Calculations on a substitutional carbon impurity at the nitrogen site in beta-silicon nitride (charge 0, spin 1/2, on the N site with 3 Si at a mean 1.73 Å, about C3h symmetry, nucleus: N with 3 Si at 1.73 Å, 2.85 Å from the atom with the most spin, mean of 3 alike) with hybrid DFT (HSE06) yield an isotropic part of the nitrogen-14 hyperfine tensor of -0.92 MHz, a dipolar hyperfine coupling T of ¹⁴N (A∥ = A_iso + 2T) of -0.09 MHz, a ¹⁴N NQCC of -2.32 MHz, a ηQ of 0.17, a net spin within the atom's Voronoi cell of -0.001 electrons and a Np↑ − Np↓ in the atom's PAW sphere of -0.001 electrons.